r2SCAN+rVV10//rev-vdW-DF2 run on the reaction Ti(CH3CH(CH3)O)4(g) + 2 Al(N(CH3)2)3(g) → TiAl(s) + AlH(N(CH3)2)2(g) + 4 CH3CHCH2(g) + 4 HCN(g) + 4 CO(g) + 23/2 H2(g) (remark: this method missed its lab check, putting depositions too far uphill) finished: electronic reaction energy = 26.08 eV, reaction free energy with each gas at 1 bar (200 °C) = 7.93 eV, reaction free energy with each gas at 1 bar (300 °C) = 4.85 eV, reaction free energy with each gas at 1 bar (400 °C) = 1.76 eV
RPBE//rev-vdW-DF2 run on reaction 5/2 AlH3(N(CH3)3)(g) + 1/4 [CuCl]4(g) → CuAl2(s) + 1/2 AlHCl2(g) + 5/2 N(CH3)3(g) + 7/2 H2(g) (remark: this method missed its lab check, putting depositions too far uphill) finished: electronic reaction energy = -1.72 eV, reaction free energy with each gas at 1 bar (200 °C) = -4.00 eV, reaction free energy with each gas at 1 bar (300 °C) = -4.44 eV, reaction free energy with each gas at 1 bar (400 °C) = -4.88 eV
r2SCAN+rVV10//rev-vdW-DF2 run on reaction Ni(tmeda)Cl2(g) + SiH(CH3)3(g) → Ni(s) + SiCl2(g) + 7/2 C2H2(g) + 2 HCN(g) + 17/2 H2(g), tmeda: tetramethylethylenediamine (remark: this method missed its lab check, putting depositions too far uphill) finished: electronic reaction energy = 18.64 eV, reaction free energy with each gas at 1 bar (200 °C) = 7.53 eV, reaction free energy with each gas at 1 bar (300 °C) = 5.68 eV, reaction free energy with each gas at 1 bar (400 °C) = 3.81 eV
RPBE//rev-vdW-DF2 run on reaction 4 Ru(Me-amd)2(CO)2(g) + 3 SiCl4(g) + 10 H2(g) → Ru4Si3(s) + 8 CH3NCCH2(g) + 4 C2H4(g) + 8 CO(g) + 12 HCl(g) + 8 NH3(g), Me-amd: N,N'-dimethylacetamidinate (remark: this method missed its lab check, putting depositions too far uphill) finished: electronic reaction energy = 18.09 eV, reaction free energy with each gas at 1 bar (200 °C) = -0.61 eV, reaction free energy with each gas at 1 bar (300 °C) = -4.28 eV, reaction free energy with each gas at 1 bar (400 °C) = -7.92 eV
rev-vdW-DF2 run on reaction W(CH3)6(g) + 3 chd(g) → W(s) + 3 C6H6(g) + 6 CH4(g), chd: 1,3-cyclohexadiene (remark: this method missed its lab check, putting depositions too far uphill) finished: electronic reaction energy = -7.80 eV, reaction free energy with each gas at 1 bar (200 °C) = -10.85 eV, reaction free energy with each gas at 1 bar (300 °C) = -11.45 eV, reaction free energy with each gas at 1 bar (400 °C) = -12.03 eV
RPBE//rev-vdW-DF2 run on the reaction 2 MoCp2Cl2(g) + 10 N2H4(g) → Mo(s) + MoCl4(g) + 20 HCN(g) + 20 H2(g) (remark: this method missed its lab check, putting depositions too far uphill) finished: electronic reaction energy = 18.08 eV, reaction free energy with each gas at 1 bar (200 °C) = -7.82 eV, reaction free energy with each gas at 1 bar (300 °C) = -12.01 eV, reaction free energy with each gas at 1 bar (400 °C) = -16.25 eV
RPBE//rev-vdW-DF2 run on reaction Co(acac)2(g) + 6 O2(g) → Co(s) + 6 CO2(g) + 4 CO(g) + 7 H2(g), acac: acetylacetonate (remark: this method missed its lab check, putting depositions too far uphill) finished: electronic reaction energy = -18.40 eV, reaction free energy with each gas at 1 bar (200 °C) = -26.14 eV, reaction free energy with each gas at 1 bar (300 °C) = -27.45 eV, reaction free energy with each gas at 1 bar (400 °C) = -28.77 eV
optB88-vdW//rev-vdW-DF2 run on the reaction Ru(hfac)2(CO)2(g) + 5 H2(g) + 6 O2(g) → Ru(s) + 6 CO2(g) + 6 CO(g) + 12 HF(g), hfac: hexafluoroacetylacetonate (remark: this method missed its lab check, putting depositions too far uphill) finished: electronic reaction energy = -23.78 eV, reaction free energy with each gas at 1 bar (200 °C) = -32.89 eV, reaction free energy with each gas at 1 bar (300 °C) = -34.80 eV, reaction free energy with each gas at 1 bar (400 °C) = -36.71 eV
r2SCAN+rVV10//rev-vdW-DF2 run on reaction of 5 Mo(C6H6)2(g) with 6 SiH3Cl(g) to give Mo5Si3(s), 10 C6H6(g), 3 SiCl2(g) and 9 H2(g) (remark: this method missed its lab check, putting depositions too far uphill) finished: electronic reaction energy = -6.11 eV, reaction free energy with each gas at 1 bar (200 °C) = -13.60 eV, reaction free energy with each gas at 1 bar (300 °C) = -15.07 eV, reaction free energy with each gas at 1 bar (400 °C) = -16.54 eV
rev-vdW-DF2 run on reaction 1/2 [Cu(Me-amd)]2(g) + 1/2 CH3CH2OH(g) → Cu(s) + HMe-amd(g) + 1/2 CH3CHO(g), HMe-amd: N,N'-dimethylacetamidine, Me-amd: N,N'-dimethylacetamidinate (remark: this method missed its lab check, putting depositions too far uphill) finished: electronic reaction energy = -0.25 eV, reaction free energy with each gas at 1 bar (200 °C) = -0.77 eV, reaction free energy with each gas at 1 bar (300 °C) = -0.87 eV, reaction free energy with each gas at 1 bar (400 °C) = -0.97 eV
rev-vdW-DF2 run on reaction Ti(CH3)2Cp2(g) + 4 SiH2I2(g) → TiSi(s) + SiI4(g) + 6 C2H4(g) + 2 SiI2(g) (remark: this method missed its lab check, putting depositions too far uphill) finished: electronic reaction energy = 3.42 eV, reaction free energy with each gas at 1 bar (200 °C) = 0.63 eV, reaction free energy with each gas at 1 bar (300 °C) = -0.01 eV, reaction free energy with each gas at 1 bar (400 °C) = -0.63 eV
optB88-vdW//rev-vdW-DF2 run on the reaction TiF4(g) + 12 SiH2I2(g) → TiSi2(s) + 6 SiI4(g) + 4 SiH3F(g) + 6 H2(g) (remark: this method missed its lab check, putting depositions too far uphill) finished: electronic reaction energy = -0.40 eV, reaction free energy with each gas at 1 bar (200 °C) = -1.04 eV, reaction free energy with each gas at 1 bar (300 °C) = -1.14 eV, reaction free energy with each gas at 1 bar (400 °C) = -1.26 eV